Computed values

amorphous form of InGaZnO4, Zn atom (bonded to 4 O; 2.83 Å from the defect) at interstitial H (charge -1; as a hydroxyl; nearest metals Zn at 2.2 Å, Ga at 2.2 Å, Ga at 2.6 Å, Zn at 2.8 Å and In at 3.1 Å)
functional: r2SCAN meta-GGA
remark: such values missed their lab check; a learned potential made the glass; metals trap two of the electrons, and in HSE06 such forms are almost never as stable as charge +1; includes a lasting rearrangement of the glass
C_Q (e²qQ/h) of ⁶⁷Zn: 28.8 MHz
quadrupole asymmetry parameter η: 0.46